DFT results

When the third transition state in the aqueous cleavage of the Si-O bond of Si(OSi(OH)3)F2-OSi(OH)3 (a cluster model of SiO2) by HF2⁻ (3 further explicit waters, etchant at 1 mol/L, associative path; at this point: H transfer) is calculated with ωB97M-V/SMD//B3LYP-D4, the Si-O Wiberg bond order (bond to the leaving group) is 0.41, the intrinsic atomic orbital charge on the central Si is 1.96 e and the intrinsic atomic orbital charge on the leaving O is -0.92 e.
We ran ωB97M-V/SMD//B3LYP-D4 on the third transition state in the aqueous cleavage of the Si-O bond of Si(CH3)F2-OSiH3 (a cluster model of a low-k organosilicate) by acid hydrolysis with H3O⁺ (3 further explicit waters, etchant at 1 mol/L, associative path; at this point: Si-O breaks and H transfer) and found that its Si-O Wiberg bond order (bond to the leaving group) is 0.30, its intrinsic atomic orbital charge on the central Si is 1.91 e and its intrinsic atomic orbital charge on the leaving O is -0.84 e.
We ran ωB97M-V/SMD//B3LYP-D4 on the third intermediate of the F⁻ wet etch step cutting the Si-O bond of the SiO$_2$ cluster Si(OSiH$_3$)F$_2$-OSiH$_3$ (6 further explicit waters, etchant at 1 mol/L, associative path; at this point: adduct) and found that its Si-O Wiberg bond order (bond to the leaving group) is 0.54, its intrinsic atomic orbital charge on the central Si is 1.91 e and its intrinsic atomic orbital charge on the leaving O is -1.01 e.
When the third transition state in the aqueous cleavage of the Si-O bond of Si(OH)3-OH by water (helped by H2PO4⁻) (3 further explicit waters, etchant at 1 mol/L, associative path; at this point: Si-O breaks) is calculated with ωB97M-V/SMD//B3LYP-D4, the Si-O Wiberg bond order (bond to the leaving group) is 0.21, the intrinsic atomic orbital charge on the central Si is 1.91 e and the intrinsic atomic orbital charge on the leaving O is -0.76 e.
We ran ωB97M-V/SMD//B3LYP-D4 on the second transition state in the aqueous cleavage of the Si-O bond of SiH(SiH3)2-OH (a cluster model of silicon) by OH⁻ (3 further explicit waters, etchant at 1 mol/L, associative path; at this point: Si-O breaks and H transfer) and found that its Si-O Wiberg bond order (bond to the leaving group) is 0.13, its intrinsic atomic orbital charge on the central Si is 0.71 e and its intrinsic atomic orbital charge on the leaving O is -0.92 e.
When the first transition state in the aqueous cleavage of the Si-O bond of SiF3-OH by H3PO4 (3 further explicit waters, etchant at 1 mol/L, associative path; at this point: Si-O forms) is calculated with ωB97M-V/SMD//B3LYP-D4, the Si-O Wiberg bond order (forming bond) is 0.23.
When the first transition state in the aqueous cleavage of the Si-O bond of Si(OSiH3)(OH)F-OSiH3 (a cluster model of SiO2) by HF with H3PO4 (3 further explicit waters, etchant at 1 mol/L, its parts already together, associative path; at this point: Si-F forms and H transfer) is calculated with ωB97M-V/SMD//B3LYP-D4, the Si-O Wiberg bond order (bond to the leaving group) is 0.73, the intrinsic atomic orbital charge on the central Si is 1.97 e, the intrinsic atomic orbital charge on the leaving O is -1.01 e and the Si-F Wiberg bond order (forming bond) is 0.20.
When the second transition state in the aqueous cleavage of the Si-O bond of SiF-O at a corner of the cube Si8O12, whose other corners bear H (a cluster model of SiO2) by F⁻ (3 further explicit waters, etchant at 1 mol/L, associative path; at this point: Si-O breaks) is calculated with ωB97M-V/SMD//B3LYP-D4, the Si-O Wiberg bond order (bond to the leaving group) is 0.12, the intrinsic atomic orbital charge on the central Si is 2.04 e and the intrinsic atomic orbital charge on the leaving O is -1.04 e.
When the third stable intermediate on the aqueous hydrolysis pathway for Si-O bond breaking in SiF$_3$-OSi(OH)$_3$ as a cluster model of SiO$_2$ (1 further explicit water, in pure water, associative path; at this point: adduct) is calculated with ωB97M-V/SMD//B3LYP-D4, the Si-O Wiberg bond order (bond to the leaving group) is 0.39, the intrinsic atomic orbital charge on the central Si is 2.04 e and the intrinsic atomic orbital charge on the leaving O is -0.86 e.
When the second intermediate in the aqueous cleavage of the Si-O bond of Si(C6H5)(OH)2-OSiH3 (a cluster model of a low-k film or a silane's monolayer) by HF with H3O⁺ (3 further explicit waters, etchant at 1 mol/L, its parts already together, associative path; at this point: adduct) is calculated with ωB97M-V/SMD//B3LYP-D4, the Si-O Wiberg bond order (bond to the leaving group) is 0.38, the intrinsic atomic orbital charge on the central Si is 1.84 e, the intrinsic atomic orbital charge on the leaving O is -0.85 e and the Si-F Wiberg bond order (new bond) is 0.53.
We ran ωB97M-V/SMD//B3LYP-D4 on the second transition state in the aqueous cleavage of the Si-O bond of Si(NH2)3-OSiH3 (a cluster model of silicon oxynitride) by water (helped by NH3) (3 further explicit waters, etchant at 1 mol/L, associative path; at this point: H transfer) and found that its Si-O Wiberg bond order (bond to the leaving group) is 0.52, its intrinsic atomic orbital charge on the central Si is 1.75 e and its intrinsic atomic orbital charge on the leaving O is -1.04 e.
We ran ωB97M-V/SMD//B3LYP-D4 on the first transition state in the aqueous cleavage of the Si-O bond of Si(CH2Cl)(CH3)2-OSiH3 (a cluster model of a silylated oxide or low-k film) by OH⁻ (3 further explicit waters, etchant at 1 mol/L, associative path; at this point: Si-O forms) and found that its Si-O Wiberg bond order (bond to the leaving group) is 0.62, its intrinsic atomic orbital charge on the central Si is 1.53 e, its intrinsic atomic orbital charge on the leaving O is -1.02 e and its Si-O Wiberg bond order (forming bond) is 0.15.
When the third transition state in the aqueous cleavage of the Si-O bond of SiF3-OH by H2PO4⁻ (3 further explicit waters, etchant at 1 mol/L, associative path; at this point: Si-O breaks) is calculated with ωB97M-V/SMD//B3LYP-D4, the Si-O Wiberg bond order (bond to the leaving group) is 0.09, the intrinsic atomic orbital charge on the central Si is 2.11 e and the intrinsic atomic orbital charge on the leaving O is -0.81 e.
We ran ωB97M-V/SMD//B3LYP-D4 on the third transition structure of water cleaving the Si-O bond of Si(OH)$_2$F-OSi(OH)$_3$ (SiO$_2$ cluster model) in aqueous solution (1 further explicit water, in pure water, associative path; at this point: Si-O breaks) and found that its Si-O Wiberg bond order (bond to the leaving group) is 0.21, its intrinsic atomic orbital charge on the central Si is 1.96 e and its intrinsic atomic orbital charge on the leaving O is -0.88 e.
When the second transition state in the aqueous cleavage of the Si-O bond of Si(OSiH3)(OH)2-OSiH3 (a cluster model of SiO2) by acid hydrolysis with H3O⁺ (6 further explicit waters, etchant at 1 mol/L, associative path; at this point: H transfer) is calculated with ωB97M-V/SMD//B3LYP-D4, the Si-O Wiberg bond order (bond to the leaving group) is 0.47, the intrinsic atomic orbital charge on the central Si is 1.87 e and the intrinsic atomic orbital charge on the leaving O is -0.90 e.
When the first transition state in the aqueous cleavage of the Si-O bond of Si(OH)3-OSi(OH)3 (a cluster model of SiO2) by HF (4 further explicit waters, etchant at 1 mol/L, associative path; at this point: Si-F forms) is calculated with ωB97M-V/SMD//B3LYP-D4, the Si-O Wiberg bond order (bond to the leaving group) is 0.70, the intrinsic atomic orbital charge on the central Si is 1.93 e, the intrinsic atomic orbital charge on the leaving O is -1.02 e and the Si-F Wiberg bond order (forming bond) is 0.20.
We ran ωB97M-V/SMD//B3LYP-D4 on the third transition state in the aqueous cleavage of the Si-O bond of SiF-O at a corner of the cage Si4O6, whose other corners bear H (a cluster model of SiO2) by water (helped by H3PO4) (3 further explicit waters, etchant at 1 mol/L, associative path; at this point: Si-O breaks and H transfer) and found that its Si-O Wiberg bond order (bond to the leaving group) is 0.33, its intrinsic atomic orbital charge on the central Si is 1.93 e and its intrinsic atomic orbital charge on the leaving O is -0.92 e.